crystal & case & functional & z coordinate relative to the sheet's mid-plane [angstrom] & Bader partial charge of strontium [e] & Hirshfeld spin population of Sr, N↑ − N↓ [μB] & total magnetic moment [μB] & nearest-neighbor Sr–S distance [angstrom] & nearest-neighbor Sr–W distance [angstrom] \\
\hline
1H-WS₂ monolayer, free-standing, with two side-by-side S vacancies in the upper S plane and one Sr atom & at the transition state for crossing the sheet & r2SCAN+rVV10 & 0.58 & 1.24 & 0.04 & 0.0 & 2.58 & 2.61 \\